* Sc2O (P-3m1, trigonal): vdW-DF3-opt1 electronic DOS in a window of about ±0.2 eV centered on the Fermi energy 0.983 states/eV per atom, ⟨v_F⟩ 2.360 10⁵ m/s
* FeCoSi (P-62m, hexagonal): r²SCAN+rVV10 electronic DOS in a window of about ±0.4 eV centered on the Fermi energy 0.495 states/eV per atom, degree of spin polarisation around E_F -58.49 %, largest local magnetic moment (spin contribution) 2.601 Bohr magnetons
* GaAl5Sb6 (Pmm2, orthorhombic): DD-PBE0 calculated widest gap in the density of states around E_F 1.385 eV, calculated highest occupied to lowest unoccupied eigenvalue gap 1.385 eV
* Ba2TlNbO6 (R-3, rhombohedral), neutral Ba monovacancy, 40 atoms per supercell: LDA calculated widest gap in the density of states around E_F 2.272 eV, calculated highest occupied to lowest unoccupied eigenvalue gap 0.000 eV
* CaPdF4 (I4/mcm, tetragonal): r2SCAN a 5.529 Å, cell parameter along the c axis 10.53 Å; vs measured: a = 5.521, c = 10.57 Å (KBrF4 type)
* TiW4(110) surface (I4/m, tetragonal), 14.9 Å thick film: r2SCAN electronic DOS in a window of about ±0.2 eV centered on the Fermi energy 0.734 states/eV per atom
* Y2PtAl(110) surface (P4/mmm, tetragonal), 7.5 Å thick film: r2SCAN E_surf 1.23 J/m²
* Ru3Te8 (R-3), neutral O interstitial, 33-atom cell: r2SCAN greatest distance moved by any host atom 0.196 Å